Calculated properties

gaseous HSCH2CH2SH, name: 1,2-ethanedithiol
functional: G0W0@ωB97X-D3(BJ)//ωB97X-D3(BJ)
remark: not checked against measurements
binding energy of occupied level 10 (counted from the highest, with levels of like energy grouped): 21.7 eV
binding energy of occupied level 11 (counted from the highest, with levels of like energy grouped): 23.5 eV
binding energy of occupied level 12 (counted from the highest, with levels of like energy grouped): 26.0 eV